First-principles data

LDA on rescaled PBEsol geometries gives the solute element Co at the (111)-oriented free surface of Rh (Fm-3m, no. 225) (surface: vicinal (332) (unreconstructed), step: B (close-packed, triangular microfacet), terrace width: 12.3 Å, line density: 1 Co/8.0 Å of step, site: substitutional Co_Rh in the step edge) a Co magnetic moment of 1.6 μ_B.
PBEsol on r2SCAN geometries predicts that cobalt diffusion by exchange with a vacancy in RhAl (Pm-3m, no. 221) (substitutional on the Rh site, paired with V_Rh) has a Co magnetic moment in the lowest-energy configuration of 0 μ_B.